DFT results

HSE gives EuIrSn2 (space group Cmcm) a near-Fermi-level density of states (DOS, window half-width ≈ 0.2 eV) of 0.312 states/eV per atom, a degree of spin polarisation around EF of -1.19 % and a maximum local spin moment of 6.932 Bohr magnetons.

AM05 predicts that the (010) surface plane of CoGa2 (space group Fddd) (4.3 Å slab) has a near-Fermi-level density of states (DOS, window half-width ≈ 0.2 eV) of 0.736 states/eV per atom.

GGA-PBEsol gives the (110) surface of MnCoPtAl (space group F-43m) (4.2 Å film) a near-Fermi-level density of states (DOS, window half-width ≈ 0.2 eV) of 0.711 states/eV per atom and a maximum local spin moment of 3.619 Bohr magnetons.

r²SCAN gives the (110) surface plane of Heusler Ni2MnSn (8.4 Å slab) a near-Fermi-level density of states (DOS, window half-width ≈ 0.2 eV) of 0.590 states/eV per atom, a degree of spin polarisation around EF of -23.33 % and a maximum local spin moment of 4.061 Bohr magnetons.

r²SCAN gives the (110) surface plane of Hf5Ru4Ni (space group P4/mmm) (6.8 Å slab) (remark: doubtful) a near-Fermi-level density of states (DOS, window half-width ≈ 0.2 eV) of 0.582 states/eV per atom.

GGA-PBEsol gives AgIn4 (space group I4/mmm) (remark: doubtful) a near-Fermi-level density of states (DOS, window half-width ≈ 0.2 eV) of 0.367 states/eV per atom.

vdW-DF3-opt2 predicts that Pd2P (space group Fm-3m) has a near-Fermi-level density of states (DOS, window half-width ≈ 0.2 eV) of 0.688 states/eV per atom and a mean Fermi speed of 5.648 10⁵ m/s.

r²SCAN gives a slab model of the (100) surface of TaWMo (thickness: approx. 13 Å) a near-Fermi-level density of states (DOS, window half-width ≈ 0.2 eV) of 0.749 states/eV per atom.